Simulation summary

Calculations on an O atom (bonded to 2 In and 1 Ga; 2.86 Å from the defect) at interstitial H (charge -1; as H on metal; nearest metals Ga at 1.7 Å, In at 2.0 Å, In at 2.7 Å, Ga at 3.1 Å and Ga at 3.1 Å) in amorphous InGaZnO4 (cooled at 270 K/ps) with r2SCAN (remark: such values missed their lab check; a learned potential made the glass; usually not the lowest form at this charge) yield a C_Q(¹⁷O) of 5.15 MHz and an asymmetry parameter η of the electric field gradient tensor of 0.46.